DFT results

[DFT-LDA] tetragonal TiCuAl₄ (I4/mmm, no. 139) (remark: doubtful): N(E) within ~0.4 eV of EF = 0.757 states/eV per atom